DFT results

| crystal | symmetry | system | functional | remark | result |
|---|---|---|---|---|---|
| Hg2BeTe3 | Cmc2_1, No. 36 | Ag incorporated on the Hg sublattice | a hydrogen-like model (on r2SCAN+rVV10's band mass) | a hydrogen-like estimate | defect's acceptor level, above the valence-band top 0.02 eV; defect's deepest level, from the nearer band edge 0.02 eV |
| LaSbO4 | P21/c | - | r2SCAN+rVV10 | - | density 6.18 g/cm³; energy above competing phases -35 meV/atom; cohesive energy 5.70 eV/atom |
| V2SiO5 | P-1, No. 2 | - | hybrid DFT (HSE06) | - | calculated band gap 3.0 eV |
| CaMnF5 | C2/c, No. 15 | - | r2SCAN+U | - | density 3.11 g/cm³; energy above competing phases -3 meV/atom |